Simulation summary

With DFT (PBEsol), we obtain for a Cd dopant on an Al site (Cd_Al) (site 1 of 3) in FeAl6 [Cmcm] (sublattice concentration 1/24) a density of states within about 0.4 eV of the Fermi level of 0.334 states/eV per atom.

Calculations on a Hf dopant on a Nb site (Hf_Nb) (site 5 of 7) in Nb13Pd3 [Amm2] (sublattice concentration 1/26) with DFT (PBEsol) yield a density of states within about 0.4 eV of the Fermi level of 0.900 states/eV per atom.

Calculations on a Ga dopant on an In site (Ga_In) in Mg6RhIn2 [P31m] (sublattice concentration 1/12) with HSE12 (remark: doubtful) yield a density of states within about 0.4 eV of the Fermi level of 0.301 states/eV per atom.

Calculations on HfSnZnN [Cmcm] with optB86b-vdW yield a density of states within about 0.4 eV of the Fermi level of 0.283 states/eV per atom.